Computed values

We ran PBEsol on VMoC2 (P6_3/mmc, #194) and found that its elastic stiffness c33 is 743.3 GPa, its elastic stiffness c44 is 230.6 GPa, its Hill-averaged Poisson ratio is 0.242, its longitudinal acoustic velocity (polycrystalline average) is 9.182 km/s, its transverse wave speed cT in a polycrystalline solid is 5.359 km/s and its θD^el is 831.0 K.
We ran PBEsol on CuNbHf (P4/nmm, #129) and found that its elastic stiffness c33 is 238.4 GPa, its elastic stiffness c44 is 60.12 GPa, its Hill-averaged Poisson ratio is 0.327, its longitudinal acoustic velocity (polycrystalline average) is 4.542 km/s, its transverse wave speed cT in a polycrystalline solid is 2.306 km/s and its θD^el is 300.9 K.
We ran HSE06 on Ir3Ge (I4/mcm, #140) and found that its elastic stiffness c33 is 538.6 GPa, its elastic stiffness c44 is 128.1 GPa, its highest phonon frequency at q = 0 for the cell used in the calculation is 294.3 cm-1, its Hill-averaged Poisson ratio is 0.312, its longitudinal acoustic velocity (polycrystalline average) is 5.147 km/s and its transverse wave speed cT in a polycrystalline solid is 2.688 km/s.
When La2Pt (I4/mcm) is calculated with PBEsol, the elastic stiffness c33 is 59.38 GPa, the elastic stiffness c44 is 12.59 GPa, the isotropically averaged Drude plasma energy is 3.383 eV, the Drude plasma frequency for light polarized in the basal plane is 3.011 eV, the Drude plasma energy ħω_p along the c axis is 4.026 eV and the (ρλ)_avg over directions is 16.44 10⁻¹⁶ Ω m².
We ran PBEsol on TaNbN (P-3m1) and found that its elastic stiffness c33 is 447.9 GPa, its elastic stiffness c44 is 115.0 GPa, its isotropically averaged Drude plasma energy is 5.856 eV, its Drude plasma frequency for light polarized in the basal plane is 5.705 eV, its Drude plasma energy ħω_p along the c axis is 6.147 eV and its (ρλ)_avg over directions is 10.71 10⁻¹⁶ Ω m².
When WZnN2 (P6_3mc, #186) is calculated with PBEsol, the elastic stiffness c33 is 656.0 GPa, the elastic stiffness c44 is 76.21 GPa, the Hill-averaged Poisson ratio is 0.285, the longitudinal acoustic velocity (polycrystalline average) is 6.351 km/s, the transverse wave speed cT in a polycrystalline solid is 3.482 km/s and the θD^el is 528.6 K.
When V2WC2Si (P6_3/mmc, #194) is calculated with HSE06, the elastic stiffness c33 is 313.3 GPa, the elastic stiffness c44 is 180.6 GPa, the Hill-averaged Poisson ratio is 0.294, the longitudinal acoustic velocity (polycrystalline average) is 7.043 km/s, the transverse wave speed cT in a polycrystalline solid is 3.805 km/s and the θD^el is 571.1 K.
We ran PBEsol on Mg2GeTe4 (I-42m, #121) and found that its elastic stiffness c33 is 24.36 GPa, its elastic stiffness c44 is 14.18 GPa, its Hill-averaged Poisson ratio is 0.340, its longitudinal acoustic velocity (polycrystalline average) is 2.728 km/s, its transverse wave speed cT in a polycrystalline solid is 1.343 km/s and its θD^el is 138.5 K.
We ran PBEsol on Ir7Rh2 (P-31m) and found that its elastic stiffness c33 is 730.1 GPa, its elastic stiffness c44 is 207.5 GPa, its Hill-averaged Poisson ratio is 0.241, its longitudinal acoustic velocity (polycrystalline average) is 5.729 km/s, its transverse wave speed cT in a polycrystalline solid is 3.346 km/s and its θD^el is 459.2 K.
When TaZnN2 (I4_1/amd, #141) is calculated with PBEsol, the elastic stiffness c33 is 389.4 GPa, the elastic stiffness c44 is 99.36 GPa, the Hill-averaged Poisson ratio is 0.297, the longitudinal acoustic velocity (polycrystalline average) is 6.264 km/s, the transverse wave speed cT in a polycrystalline solid is 3.366 km/s and the θD^el is 516.1 K.
When TiZrGe (P-62m, #189) is calculated with PBEsol, the elastic stiffness c33 is 196.3 GPa, the elastic stiffness c44 is 102.9 GPa, the Hill-averaged Poisson ratio is 0.251, the longitudinal acoustic velocity (polycrystalline average) is 6.184 km/s, the transverse wave speed cT in a polycrystalline solid is 3.565 km/s and the θD^el is 452.6 K.
When ZnYP (P-6m2, #187) is calculated with HISS, the elastic stiffness c33 is 127.1 GPa, the elastic stiffness c44 is 78.77 GPa, the Hill-averaged Poisson ratio is 0.249, the longitudinal acoustic velocity (polycrystalline average) is 5.554 km/s, the transverse wave speed cT in a polycrystalline solid is 3.212 km/s and the θD^el is 403.0 K.